Simulation summary

AgYTe2 [P-421m], temperature: 300, bands: hse06, doping: 20 by Boltzmann transport at a constant relaxation time (r2SCAN's bands fitted to HSE06's, with spin-orbit coupling) → Seebeck coefficient with 10²⁰ holes per cm³ at 300 K from the bands alone 95 μV/K, conductivity mass with 10²⁰ holes per cm³ at 300 K 0.46 mₑ, complexity factor with 10²⁰ holes per cm³ at 300 K 2.0, peak power factor with holes at 300 K for 10 fs 5.5 μW/(cm K²), peak power factor with holes at 300 K for 10 fs along the best axis 5.6 μW/(cm K²), ratio of the best axis's peak power factor with holes at 300 K to the worst axis's at that doping 1.0